Computed values

Within r²SCAN+U, CuMg2O3 [Immm] is found to have a net magnetic moment of 0.0 μB per atom. Within r²SCAN+rVV10, ZrSeS [P21/m] is found to have a bulk modulus of 34 GPa.